{"compound": "hexagonal La2O3", "space_group": "P-3m1", "system": "substitutional Sc impurity at the La site, total magnetic moment 1 μB for q = +1 and 0 μB for q = 0", "method": "HSE06", "remark": "the host also self-traps holes; such energies were too low in their lab check", "vertical photoionization energy (hole release from charge +1) [eV]": 1.68}
{"compound": "wurtzite BeO", "space_group": "P63mc", "system": "F on O's site, net spin 0 μB at charge -1 and 1 μB at charge -2", "method": "HISS", "remark": "one charge is never the lowest (negative U); such values missed their lab check", "vertical photoionization energy (electron release from charge -2) [eV]": 2.70, "vertical emission energy if radiative (hole capture at charge -2) [eV]": 8.15}
{"compound": "β-Ga2O3", "system": "substitutional S impurity at the O site complexed with the H interstitial, 3-fold Ga-coordinated O site, mean distance 1.91 Å, total magnetic moment 1 μB for q = +2 and 0 μB for q = +1", "method": "HSE06", "remark": "one charge is never the lowest (negative U); the pair isn't bound at some charges; the host also self-traps holes; such energies were too low in their lab check", "vertical photoionization energy (hole release from charge +2) [eV]": 1.95}
{"compound": "zinc-blende AlAs", "space_group": "F-43m", "system": "Ge on Al's site, net spin 0 μB at charge +1 and 1 μB at charge 0", "method": "HSE06", "remark": "such energies were too low in their lab check", "vertical photoionization energy (electron release from charge 0) [eV]": 0.43, "vertical emission energy if radiative (hole capture at charge 0) [eV]": 1.65, "vertical photoionization energy (hole release from charge +1) [eV]": 2.06}
{"compound": "α-Al2O3", "space_group": "R-3c", "system": "oxygen divacancy, total magnetic moment 0 μB for q = 0 and 1 μB for q = -1", "method": "HSE06", "remark": "such energies were too low in their lab check", "vertical photoionization energy (electron release from charge -1) [eV]": 2.30, "vertical emission energy if radiative (hole capture at charge -1) [eV]": 5.82}
{"compound": "anatase TiO2", "space_group": "I41/amd", "system": "substitutional Mn impurity at the Ti site, total magnetic moment 2 μB for q = +1 and 3 μB for q = 0", "method": "HISS", "remark": "the same atoms are lower as another defect; the spin is unsure; may be a broken-symmetry spin state; the host also self-traps holes; such values missed their lab check", "vertical photoionization energy (hole release from charge +1) [eV]": 2.79}
{"compound": "monoclinic ZrO2", "space_group": "P21/c", "system": "interstitial N, net spin 1 μB at charge +4 and 0 μB at charge +3, in a metastable form at charge +4", "method": "HSE06", "remark": "one charge is never the lowest (negative U); the host also self-traps holes; such energies were too low in their lab check", "vertical photoionization energy (hole release from charge +4) [eV]": 1.30}
{"compound": "h-BN", "space_group": "P63/mmc", "system": "substitutional Si impurity at the B site, total magnetic moment 0 μB for q = +1 and 1 μB for q = 0", "method": "DD-r2SCAN", "remark": "such values missed their lab check", "vertical photoionization energy (electron release from charge 0) [eV]": 4.63, "vertical emission energy if radiative (hole capture at charge 0) [eV]": 2.11}